Simulation summary

Calculations on an O atom (bonded to 1 In, 2 Ga and 1 Zn; 2.99 Å from the defect) at interstitial H (charge +1; as a hydroxyl; nearest metals Ga at 2.4 Å, Ga at 2.6 Å, In at 2.8 Å, In at 3.1 Å and Zn at 3.3 Å) in amorphous InGaZnO4 of low density (5.24 g/cm³) with LAK on r2SCAN geometries (remark: such values missed their lab check; a learned potential made the glass; includes a lasting rearrangement of the glass) yield a ¹⁷O quadrupole coupling constant (C_Q) of -2.08 MHz.